{"formula": "K2Mn3S4", "sg": "P2/c, No. 13", "case": "point defect V_S^{0} (site 2 of 2), 36-site supercell", "xc": "DFT (r2SCAN)", "remark": "not the ground state", "total spin moment per cell [μ_B]": 60, "largest atomic spin magnetic moment [μ_B]": 4.475}
{"formula": "Mg3Zn3S5Se", "sg": "Cm", "case": "neutral Zn vacancy (site 1 of 2), 36-atom cell, from the pure elements", "xc": "PBEsol+D3", "remark": "doubtful: it includes the strain energy of another functional's geometry", "E_f [eV]": 4.40}
{"formula": "Hf2FePtSb2", "sg": "I-42d", "xc": "vdW-DF-cx", "remark": "doubtful: it includes the strain energy of another functional's geometry", "formation energy from the elements [eV per atom]": -0.68}
{"formula": "In5Ga3Se4S4", "sg": "P1, No. 1", "case": "point defect V_Se^{0} (site 4 of 4), 32-site supercell", "xc": "r2SCAN+D3(BJ)", "calculated widest DOS gap near the Fermi level EF [eV]": 0.754, "calculated energy of the lowest unoccupied state relative to the highest occupied state [eV]": 0.754}
{"formula": "bixbyite In2O3", "sg": "Ia-3", "measured": "formation enthalpy = -930.9 kJ/mol (298 K)", "xc": "r2SCAN+D3(BJ)-ATM", "formation energy from the elements [eV per atom]": -1.89}
{"formula": "AgIn2Sn2(100) slab", "sg": "I4mm, No. 107", "case": "13.0 Å thick", "xc": "HISS", "density of states within about 0.2 eV of the Fermi energy [states/eV per atom]": 0.383}
{"formula": "Sr2Au6Ge3", "sg": "P31m, No. 157", "xc": "hybrid DFT (HSE06)", "density of states within about 0.4 eV of the Fermi energy [states/eV per atom]": 0.340}
{"formula": "cesium tribromide (CsBr3)", "sg": "Pnma, No. 62", "case": "(010) surface plane, 13.1 Å thick", "xc": "WC", "calculated band gap [eV]": 2.17}
{"formula": "SmPdP(11-20) slab", "sg": "P6_3/mmc, No. 194", "case": "4.1 Å thick", "xc": "MACE-MPA-0 (machine-learned potential)", "surface energy [J m-2]": 1.27}
{"formula": "RbVN2", "sg": "Fd-3m", "xc": "AM05", "formation energy from the elements [eV per atom]": -0.76}
{"formula": "AlGeTe3", "case": "point defect Bi_Ge in a sheet, on 1 of 4 sublattice sites", "xc": "DFT (r2SCAN)", "density of states within about 0.4 eV of the Fermi energy [states/eV per atom]": 0.386}
{"formula": "Pb4Sn3S2Te5", "sg": "P1, No. 1", "case": "point defect Li_Sn (next to 3 S and 3 Te), on 1 of 6 sublattice sites", "xc": "PET-MAD-S 1.6 (machine-learned potential)", "ΔE_sub [eV]": -1.55}
{"formula": "Au7AgIn2Sn2", "sg": "C2/m", "xc": "MS-PBEl", "density of states within about 0.4 eV of the Fermi energy [states/eV per atom]": 0.343}
{"formula": "CuAgIn4Sb2Se4", "sg": "C222, No. 21", "xc": "DFT (r2SCAN)", "calculated band gap [eV]": 0.00}
{"formula": "LaAu6", "sg": "C2/c, No. 15", "case": "point defect La_Au^{0} (site 2 of 3), Au-rich case, periodic cell with 28 atoms", "xc": "BEEF-vdW", "remark": "doubtful: it includes the strain energy of another functional's geometry", "E_f [eV]": 2.71}
{"formula": "WPtCu", "sg": "P4/nmm, No. 129", "case": "point defect Cu_W^{0}, 54-atom supercell, elemental reference states", "xc": "DFT (r2SCAN)", "E_f [eV]": 1.08}
{"formula": "Ti5WRu4", "sg": "P4/mmm, No. 123", "case": "point defect V_W^{0}, 40-atom supercell, elemental reference states", "xc": "PET-OMAD-S (machine-learned potential)", "E_f [eV]": 1.76}
{"formula": "CoRh2Se4", "sg": "Fd-3m, No. 227", "xc": "BEEF-vdW", "calculated band gap [eV]": 0.00}
{"formula": "Sc3Ga", "case": "(10-10) thin film, ca. 11 Å thick, outermost scandium exchanged for magnesium", "xc": "DFT (PBEsol)", "mean NN distance [angstrom]": 2.963, "distance between the outermost atomic planes [angstrom]": 9.153, "distance from a substituent to the closest unsubstituted atom of the slab [angstrom]": 3.000}
{"formula": "Y2AgNi3Ge4", "sg": "C222, No. 21", "case": "point defect Al_Ge (site 2 of 3), on 1 of 12 sublattice sites", "xc": "DFT (PBEsol)", "ΔE_sub [eV]": -0.10}
{"formula": "K2MnI5(100) slab", "sg": "I4mm, No. 107", "case": "4.2 Å thick", "xc": "SevenNet-l3i5 (machine-learned potential)", "surface energy [J m-2]": 0.05}
{"formula": "SrRhBi(010) slab", "sg": "P2_1/m, No. 11", "case": "6.8 Å thick", "xc": "DFT (r2SCAN)", "mean NN distance [angstrom]": 2.762, "height difference between the highest and lowest nuclei in the film [angstrom]": 4.600, "shortest interatomic distance d_min [angstrom]": 2.623}
{"formula": "Y8Si3Te3Se", "sg": "R-3m, No. 166", "xc": "DFT (LDA)", "density of states within about 0.4 eV of the Fermi energy [states/eV per atom]": 0.423}
{"formula": "Mg2Cd3Se2Te3", "sg": "Cm, No. 8", "xc": "hybrid DFT (HSE06)", "shortest interatomic distance d_min [angstrom]": 2.597}
{"formula": "Ta7In", "sg": "Cmmm, No. 65", "case": "point defect Hg_In, 25% Hg substitution", "xc": "DFT (PBEsol)", "density of states within about 0.4 eV of the Fermi energy [states/eV per atom]": 0.818}
{"formula": "Mg2ScTi3S8", "sg": "R-3m, No. 166", "case": "point defect N_S (next to 1 Mg and 3 Ti), on 1 of 16 sublattice sites", "xc": "DFT (LDA)", "remark": "doubtful: it includes the strain energy of another functional's geometry", "ΔE_sub [eV]": 0.12}
{"formula": "LiAgAlGaS4", "sg": "I-4, No. 82", "xc": "DFT (PBEsol)", "effective mass of electrons [mₑ]": 0.26}
{"formula": "CmAs(001) slab", "sg": "Fm-3m, No. 225", "case": "11.6 Å thick", "xc": "DFT (PBEsol)", "surface energy [J m-2]": 0.78}
{"formula": "Sr2SbBr(101) slab", "sg": "I4_1/amd, No. 141", "case": "17.5 Å thick", "xc": "hybrid DFT (HSE06)", "calculated minimum direct band gap [eV]": 1.860}
{"formula": "rock-salt lanthanum antimonide", "case": "point defect V_Sb^{0}, 32-site supercell", "xc": "v2-sregTM", "density of states within about 0.4 eV of the Fermi energy [states/eV per atom]": 0.315}
{"formula": "CaCuPtGe2", "sg": "I-4m2", "case": "(100) surface, 8.4 Å film", "xc": "r2SCAN+SOC", "density of states within about 0.2 eV of the Fermi energy [states/eV per atom]": 0.440}
{"formula": "GaAl3Sb4", "sg": "Pmm2, No. 25", "case": "point defect Sb_Al^{0} (site 2 of 2), 32-site supercell", "xc": "DD-r2SCANH", "calculated energy of the lowest unoccupied state relative to the highest occupied state [eV]": 0.483}